[r2SCAN] monoclinic CsTaAs2O8 in No. 12: energy of formation = -2.04 eV/atom
[optPBE-vdW] orthorhombic Pt3AgCu4 in No. 25: energy of formation = -0.07 eV/atom
[HSE06] Ti2RuSi2 in P4/mbm (remark: doubtful: it includes the strain energy of another functional's geometry): energy of formation = -0.91 eV/atom
[r²SCAN+SOC] rhombohedral Ca4Pd2Au in No. 166: energy of formation = -0.64 eV/atom
[LDA] BeCdSSe in P3m1 (remark: doubtful: it includes the strain energy of another functional's geometry): energy of formation = -0.61 eV/atom
[LDA] tetragonal TaVCo in No. 125 (remark: doubtful: it includes the strain energy of another functional's geometry): energy of formation = -0.16 eV/atom
[TPSS] orthorhombic ordered Sc2Sn0.5Ge0.5O2 in No. 65 (remark: doubtful: it includes the strain energy of another functional's geometry): energy of formation = -2.49 eV/atom
[SevenNet-0 (machine-learned potential)] Ag2Te2O7 in Imma: energy of formation = -0.71 eV/atom